r²SCAN predicts that Mg4LaGa3 (space group P4/mmm) has an electronic density of states near the Fermi level (within about 0.2 eV) of 0.351 states/eV per atom.